Simulation summary

Q: What does r2SCAN with semicore states give for a Zn atom (bonded to 4 O at 1.91 to 2.01 Å) in amorphous mixed oxide of indium, gallium and zinc in the atomic proportions 2:1:2 (sample 2, generated by quenching, no defect introduced) (remark: such values missed their lab check; a learned potential made the glass)?
A: The quadrupole coupling C_Q of ⁶⁷Zn is 22.7 MHz.

Task: estimate the r2SCAN + T-matrix and Boltzmann transport result for an antimony-for-zinc substitution (Sb_Zn) in GaInZnO4 in R3m (ordered approximant, net defect charge +1 e, 1×10²⁶ defects/m³, e-ph scattering omitted) (remark: this method missed its lab check on dopants that give free carriers; the defect's scattering is probably a little low; the real, disordered material conducts heat much less well).
Answer: mean phonon-defect scattering rate (0.5 THz) 0.68 ns⁻¹, mean phonon-defect scattering rate (1 THz) 29 ns⁻¹, mean phonon-defect scattering rate (1.5 THz) 310 ns⁻¹, mean phonon-defect scattering rate (2 THz) 130 ns⁻¹, mean phonon-defect scattering rate (3 THz) 62 ns⁻¹ and mean phonon-defect scattering rate (4 THz) 69 ns⁻¹

Q: What does HSE06 ΔSCF on r2SCAN geometries give for the phosphorus–fluorine complex (P_Si–F_C) in 4H-SiC (4H polytype, charge +2, on the C site with 4 Si at 1.89 Å and the Si site with 4 C at 1.89 to 1.90 Å, atom: F with 2 Si at 1.83 to 1.84 Å, part of the defect) (remark: such values missed their lab check, which had only other elements)?
A: The core-level F 1s binding-energy shift (relative to F on C's site at charge +1) is 0.37 eV.

Task: estimate the optB86b-vdW result for a parallel bilayer of CdI2-type PbCl2 on InSe in AbbA CaB stacking (site order bottom to top, uppercase = anion, coherently strained layers) (remark: not checked against measurements).
Answer: electrostatic potential step (vacuum above minus below) 28.2 mV, interlayer shear mode of rigid layers 15.1 cm-1 and interlayer breathing mode of rigid layers 24.1 cm-1

Task: estimate the optB88-vdW//rev-vdW-DF2 result for the reaction NH* + O* → OH* + N* on Al-terminated RuAl(100) (remark: the same calculation in rev-vdW-DF2 missed its lab check; a lower minimum lies just before the saddle).
Answer: activation barrier from the separately adsorbed reactants 0.72 eV

Task: estimate the r2SCAN+rVV10//rev-vdW-DF2 result for the reaction NH2* → NH* + H* on Mo(110) precovered with 12.5 NH per nm² (1.12 nm² cell) (remark: the same calculation in rev-vdW-DF2 missed its lab check on clean surfaces' barriers; the barrier may be too high, as the path starts above the reactants' lowest state).
Answer: activation barrier from the adsorbed reactant 1.09 eV and energy of the transition state less that on the clean surface, both relative to the gas 1.22 eV

Q: What does r2SCAN on r2SCAN+rVV10 geometries give for one He atom in Si22C22O33H66 model of organosilicate glass (SiCOH) with a methyl-to-silicon ratio of 1 (energetically preferred site in one glass model, centered 2.59 Å from the nearest atom of the unperturbed network, closest approach He–H at 2.67 Å) (remark: not checked against measurements; the glass is a bond-switching model)?
A: The solution energy (from the free gas, negative if bound) is 0.01 eV.

Task: estimate the DFT-HSE06 result for B on Si's site next to interstitial H in beta-Si3N4 in P63/m (charge -1, spin 1/2, about C1 symmetry, nucleus: N with 3 Si at 1.73 to 1.74 Å, 2.5 Å from the atom with the most spin) (remark: this charge is never the stable one).
Answer: net p spin on the atom (in its PAW sphere) 0.025 electrons

Q: What does HSE06 (partly with r2SCAN force constants) + T-matrix and Boltzmann transport give for a hydrogen-for-phosphorus substitution (H_P) in GaP (charge-neutral defect, H relaxed from the lattice site to an interstitial-like position next to a vacancy) (remark: the same calculation in r2SCAN missed its lab check)?
A: The lattice thermal conductivity at 300 K (1e17 defects/cm³) is 113 W/(m K), the lattice thermal conductivity at 300 K (1e18 defects/cm³) is 104 W/(m K), the lattice thermal conductivity at 300 K (1e19 defects/cm³) is 71.4 W/(m K), the lattice thermal conductivity at 300 K (1e20 defects/cm³) is 32.7 W/(m K) and the lattice thermal conductivity at 300 K (1e21 defects/cm³) is 13.4 W/(m K).

Q: What does ωB97M-V/SMD//B3LYP-D4 give for the aqueous cleavage of the Si-H bond of SiH(GeH3)2-H (a cluster model of SiGe) by HF2⁻ (3 further explicit waters, etchant at 1 mol/L, associative path) (remark: this method missed its lab check)?
A: The Gibbs energy of the reactant complex relative to the separated reactants (25 °C) is 30.2 kJ/mol, the Gibbs energy of the first transition state relative to the separated reactants (Si-F forms, 25 °C) is 59.5 kJ/mol, the Gibbs energy of the intermediate relative to the separated reactants (adduct, 25 °C) is 56.4 kJ/mol, the Gibbs energy of the second transition state relative to the separated reactants (Si-H breaks and H transfer, 25 °C) is 79.8 kJ/mol and the Gibbs energy of the product complex relative to the separated reactants (25 °C) is -47.8 kJ/mol.

Q: What does PBEsol ΔSCF on HSE06 geometries give for an O atom (bonded to 1 H at 0.97 Å, 2 Hf at 2.21 to 2.26 Å and 1 Zr at 2.39 Å; bonded to the added H; 3.2 Å into the orthorhombic Hf0.5Zr0.5O2 from the interface) at interstitial H (charge +1; 4.0 Å into the orthorhombic Hf0.5Zr0.5O2 from the interface) in a stack of orthorhombic Hf0.5Zr0.5O2(100) on amorphous SiO2 (remark: atoms' shifts narrowly missed their lab check; one small model of the interface; the alloy is an ordered stand-in)?
A: The core-level O 1s binding-energy shift (relative to the mean line inside the orthorhombic Hf0.5Zr0.5O2 without the defect) is 2.00 eV, the initial-state part of the O 1s shift (relative to the mean line inside the orthorhombic Hf0.5Zr0.5O2 without the defect) is 1.33 eV and the final-state (screening) part of the O 1s shift (relative to the mean line inside the orthorhombic Hf0.5Zr0.5O2 without the defect) is 0.67 eV.

Q: What does r2SCAN on r2SCAN+rVV10 geometries give for an N atom (in C4H12N2Zr; bonded to 2 C and Zr; one of 2 alike) of the adsorbed product of the step O-H* + O-Zr(NMe2)3* → (O)2Zr(NMe2)2* + HNMe2 (earlier: Zr(NMe2)4 binds at O-H and loses NMe2 as HNMe2) on amorphous SiO2 with 4.1 OH groups/nm² (areal coverage of 0.69 per square nanometer) (remark: one small patch, and a learned potential made the glass; the surface is metastable, as it has a lower form; the product may have lower forms)?
A: The Bader charge of N (ground state) is -1.29 e, the Bader charge of N (with the core hole, counting its charge) is -1.20 e, the adsorbate's gain of Bader electrons with the core hole (which overstates the charge transfer) is 0.15 and the range of the initial-state N 1s shifts over the like atoms (highest less lowest) is 0.23 eV.

Task: estimate the PBE0-D3(BJ) result for the gas-phase reaction TeMe2 → TeMe + Me (remark: spin-orbit coupling is treated only roughly).
Answer: bond dissociation enthalpy at 298 K 217.6 kJ/mol and reaction entropy at 298 K and 1 bar 144 J/(mol K)

Task: estimate the RPBE//rev-vdW-DF2 result for the reaction NHCHCHNH* → NHCHCHN* + H* on Al/Ni-terminated NiAl(110) (remark: not checked against measurements).
Answer: reaction energy (each species adsorbed separately) -0.48 eV

Task: estimate the r2SCAN-D4//ωB97X-D3(BJ) result for the gas-phase dissociative electron attachment e⁻ + Pd(allyl)H → PdH + allyl⁻ (remark: not checked against measurements).
Answer: thermochemical threshold energy at 0 K 1.87 eV

Task: estimate the rev-vdW-DF2 result for P in place of one Ru atom in the top plane of the Ru(10-10) surface.
Answer: height of P above the clean surface's top atoms -0.24 Å, displacement of P from the lattice site 0.24 Å, distance from P to the nearest Ru 2.46 Å, Bader charge of P -0.29 e and largest displacement of a host atom 0.10 Å